RPBE//rev-vdW-DF2 run on the reaction Mo(acac)3(g) + 9/2 N2H4(g) → Mo(s) + 9 HCN(g) + 6 CO(g) + 15 H2(g), acac: acetylacetonate (remark: this method missed its lab check, putting depositions too far uphill) finished: E_elec(products) − E_elec(reactants) = 17.74 eV, ΔG at 200 °C with each gas at 1 bar = -3.05 eV, ΔG at 300 °C with each gas at 1 bar = -6.50 eV, ΔG at 400 °C with each gas at 1 bar = -9.97 eV
optB88-vdW//rev-vdW-DF2 run on the reaction Ir(cod)Cp(g) + 13/2 N2H4(g) → Ir(s) + 13 HCN(g) + 15 H2(g), cod: 1,5-cyclooctadiene (remark: this method missed its lab check, putting depositions too far uphill) finished: E_elec(products) − E_elec(reactants) = 13.69 eV, ΔG at 200 °C with each gas at 1 bar = -4.46 eV, ΔG at 300 °C with each gas at 1 bar = -7.38 eV, ΔG at 400 °C with each gas at 1 bar = -10.35 eV
RPBE//rev-vdW-DF2 run on reaction 2 Ru(dmbd)(CO)3(g) + 3 SiH2I2(g) → Ru2Si3(s) + 6 C2H2(g) + 6 CO(g) + 7 H2(g) + 3 I2(g), dmbd: 2,3-dimethylbutadiene (remark: this method missed its lab check, putting depositions too far uphill) finished: E_elec(products) − E_elec(reactants) = 20.05 eV, ΔG at 200 °C with each gas at 1 bar = 7.11 eV, ΔG at 300 °C with each gas at 1 bar = 4.80 eV, ΔG at 400 °C with each gas at 1 bar = 2.49 eV
RPBE//rev-vdW-DF2 run on reaction 4 AlH3(N(CH3)3)(g) + RuOF4(g) → Ru(s) + 4 AlF(g) + 4 N(CH3)3(g) + 5 H2(g) + H2O(g) (remark: this method missed its lab check, putting depositions too far uphill) finished: E_elec(products) − E_elec(reactants) = -5.18 eV, ΔG at 200 °C with each gas at 1 bar = -11.18 eV, ΔG at 300 °C with each gas at 1 bar = -12.38 eV, ΔG at 400 °C with each gas at 1 bar = -13.57 eV
r2SCAN+rVV10//rev-vdW-DF2 run on reaction 1/2 [CoCl2]2(g) + 3/2 Si2H6(g) → CoSi2(s) + SiCl2(g) + 9/2 H2(g) (remark: this method missed its lab check, putting depositions too far uphill) finished: E_elec(products) − E_elec(reactants) = -1.92 eV, ΔG at 200 °C with each gas at 1 bar = -3.73 eV, ΔG at 300 °C with each gas at 1 bar = -4.07 eV, ΔG at 400 °C with each gas at 1 bar = -4.40 eV
rev-vdW-DF2 run on reaction NbI5(g) + 2 SiCl4(g) + 13/2 H2(g) → NbSi2(s) + 8 HCl(g) + 5 HI(g) (remark: this method missed its lab check, putting depositions too far uphill) finished: E_elec(products) − E_elec(reactants) = 7.57 eV, ΔG at 200 °C with each gas at 1 bar = 4.74 eV, ΔG at 300 °C with each gas at 1 bar = 4.18 eV, ΔG at 400 °C with each gas at 1 bar = 3.63 eV
r2SCAN+rVV10//rev-vdW-DF2 run on reaction Ir(C2H4)2Cp(g) + 3/2 Al(CH3)2Cl(g) → IrAl(s) + 1/2 AlCl3(g) + CpH(g) + 2 C2H4(g) + 3/2 C2H2(g) + 5/2 H2(g) (remark: this method missed its lab check, putting depositions too far uphill) finished: E_elec(products) − E_elec(reactants) = 3.49 eV, ΔG at 200 °C with each gas at 1 bar = -0.12 eV, ΔG at 300 °C with each gas at 1 bar = -0.74 eV, ΔG at 400 °C with each gas at 1 bar = -1.36 eV
RPBE//rev-vdW-DF2 run on the reaction 3 MoH2Cp2(g) + 1/3 Si3H8(g) → Mo3Si(s) + 6 CpH(g) + 4/3 H2(g) (remark: this method missed its lab check, putting depositions too far uphill) finished: E_elec(products) − E_elec(reactants) = -1.67 eV, ΔG at 200 °C with each gas at 1 bar = -4.53 eV, ΔG at 300 °C with each gas at 1 bar = -5.15 eV, ΔG at 400 °C with each gas at 1 bar = -5.76 eV
RPBE//rev-vdW-DF2 run on the reaction 3 RhCp(CO)2(g) + 4/3 Si3H8(g) → Rh3Si4(s) + 3 CpH(g) + 6 CO(g) + 23/6 H2(g) (remark: this method missed its lab check, putting depositions too far uphill) finished: E_elec(products) − E_elec(reactants) = -1.05 eV, ΔG at 200 °C with each gas at 1 bar = -6.24 eV, ΔG at 300 °C with each gas at 1 bar = -7.25 eV, ΔG at 400 °C with each gas at 1 bar = -8.24 eV
optB88-vdW//rev-vdW-DF2 run on reaction Rh(CH2CHCHCH2)Cp(g) + 5/11 (CH3)3CNH2(g) → Rh(s) + 57/22 CH2CHCHCH2(g) + 5/11 HCN(g) (remark: this method missed its lab check, putting depositions too far uphill) finished: E_elec(products) − E_elec(reactants) = 1.51 eV, ΔG at 200 °C with each gas at 1 bar = -0.11 eV, ΔG at 300 °C with each gas at 1 bar = -0.42 eV, ΔG at 400 °C with each gas at 1 bar = -0.72 eV
r2SCAN+rVV10//rev-vdW-DF2 run on reaction Mo(N(CH3)2)4(g) + 2/3 Si3H8(g) → MoSi2(s) + 4 HN(CH3)2(g) + 2/3 H2(g) (remark: this method missed its lab check, putting depositions too far uphill) finished: E_elec(products) − E_elec(reactants) = -3.75 eV, ΔG at 200 °C with each gas at 1 bar = -5.29 eV, ΔG at 300 °C with each gas at 1 bar = -5.66 eV, ΔG at 400 °C with each gas at 1 bar = -6.02 eV
rev-vdW-DF2 run on reaction 7 Al(CH3CH(CH2)CH3)3(g) + TiCl4(g) → Al3Ti(s) + 4 Al(CH3CH(CH2)CH3)2Cl(g) + 13 CH3C(CH2)CH3(g) + 13/2 H2(g) (remark: this method missed its lab check, putting depositions too far uphill) finished: E_elec(products) − E_elec(reactants) = 7.41 eV, ΔG at 200 °C with each gas at 1 bar = -5.48 eV, ΔG at 300 °C with each gas at 1 bar = -7.78 eV, ΔG at 400 °C with each gas at 1 bar = -10.09 eV
optB88-vdW//rev-vdW-DF2 run on reaction 1.321 NbSi2(s) + NbBr5(g) → 0.4643 Nb5Si3(s) + 5/4 SiBr4(g) (remark: this method missed its lab check, putting depositions too far uphill) finished: E_elec(products) − E_elec(reactants) = -0.18 eV, ΔG at 200 °C with each gas at 1 bar = -0.30 eV, ΔG at 300 °C with each gas at 1 bar = -0.32 eV, ΔG at 400 °C with each gas at 1 bar = -0.34 eV
rev-vdW-DF2 run on reaction Ru(chd)(CO)3(g) + 6 AlH3(N(CH3)3)(g) → RuAl6(s) + C6H6(g) + 6 N(CH3)3(g) + 3 CO(g) + 10 H2(g), chd: 1,3-cyclohexadiene (remark: this method missed its lab check, putting depositions too far uphill) finished: E_elec(products) − E_elec(reactants) = 0.50 eV, ΔG at 200 °C with each gas at 1 bar = -7.94 eV, ΔG at 300 °C with each gas at 1 bar = -9.54 eV, ΔG at 400 °C with each gas at 1 bar = -11.14 eV
rev-vdW-DF2 run on the reaction TaCl5(g) + 9 SiH3Cl(g) → TaSi2(s) + 7 SiH2Cl2(g) + 13/2 H2(g) (remark: this method missed its lab check, putting depositions too far uphill) finished: E_elec(products) − E_elec(reactants) = -2.16 eV, ΔG at 200 °C with each gas at 1 bar = -3.90 eV, ΔG at 300 °C with each gas at 1 bar = -4.23 eV, ΔG at 400 °C with each gas at 1 bar = -4.57 eV
rev-vdW-DF2 run on the reaction 8/3 CoAl(s) + Co(CO)4(g) → 4/3 Al2O3(s) + 11/3 Co(s) + 4 C(s) (remark: this method missed its lab check, putting depositions too far uphill) finished: E_elec(products) − E_elec(reactants) = -13.16 eV, ΔG at 200 °C with each gas at 1 bar = -11.29 eV, ΔG at 300 °C with each gas at 1 bar = -10.92 eV, ΔG at 400 °C with each gas at 1 bar = -10.54 eV
optB88-vdW//rev-vdW-DF2 run on reaction RuH2(PF3)4(g) + SiH3CH3(g) → RuSi(s) + 4 PF3(g) + 2 H2(g) + CH4(g) (remark: this method missed its lab check, putting depositions too far uphill) finished: E_elec(products) − E_elec(reactants) = 0.71 eV, ΔG at 200 °C with each gas at 1 bar = -2.88 eV, ΔG at 300 °C with each gas at 1 bar = -3.57 eV, ΔG at 400 °C with each gas at 1 bar = -4.25 eV
rev-vdW-DF2 run on the reaction 3 Ir(CH2CHCH2)(CO)3(g) + 5/3 Si3H8(g) → Ir3Si5(s) + 3 CH3CHCH2(g) + 9 CO(g) + 31/6 H2(g) (remark: this method missed its lab check, putting depositions too far uphill) finished: E_elec(products) − E_elec(reactants) = -1.92 eV, ΔG at 200 °C with each gas at 1 bar = -9.81 eV, ΔG at 300 °C with each gas at 1 bar = -11.34 eV, ΔG at 400 °C with each gas at 1 bar = -12.85 eV
RPBE//rev-vdW-DF2 run on reaction 2 Al(CH3)2Cl(g) + 1/3 [CuI]3(g) → Cu(s) + Al(CH3)2I(g) + Al(CH3)Cl2(g) + CH3(g) (remark: this method missed its lab check, putting depositions too far uphill) finished: E_elec(products) − E_elec(reactants) = 1.16 eV, ΔG at 200 °C with each gas at 1 bar = 0.72 eV, ΔG at 300 °C with each gas at 1 bar = 0.64 eV, ΔG at 400 °C with each gas at 1 bar = 0.57 eV
rev-vdW-DF2 run on reaction 55/14 Ni2Si(s) + NiCl2(g) → 2/7 Ni31Si12(s) + 1/2 SiCl4(g) (remark: this method missed its lab check, putting depositions too far uphill) finished: E_elec(products) − E_elec(reactants) = -2.46 eV, ΔG at 200 °C with each gas at 1 bar = -1.95 eV, ΔG at 300 °C with each gas at 1 bar = -1.85 eV, ΔG at 400 °C with each gas at 1 bar = -1.75 eV